First-principles data

At the PBEsol level, ordered W<sub>0.5</sub>Mo<sub>0.5</sub>Al<sub>5</sub> [P312] (biaxially strained by -1% in the (0001) plane) shows a mean atomic volume of 15.0 Å3/atom.